interstitial C near the interface of SiO2 on 4H-SiC(11-20) (2.5 Å into the amorphous SiO2 from interface 2, bonded to 2 O + 1 Si at charge +2, bonded to 2 O + 1 Si at charge -2) was studied in TASK (remark: one site in one model; one charge is only metastable; includes a wider rearrangement of the stack; its rebonding leaves an atom further out short of a bond; the same calculation in HSE06 missed its lab check), where its E(-1/-2) − E_V in terms of the 4H-SiC valence band edge equals 3.01 eV.